Computed values

cubic BaSrMgMoO6 (F-43m, no. 216)
functional: r2SCAN+D3(BJ)
remark: doubtful: the cell and its end members may not have kept one structure
mixing energy relative to Ba2MgMoO6 and Sr2MgMoO6 in the Fm-3m structure: 7.724 meV atom⁻¹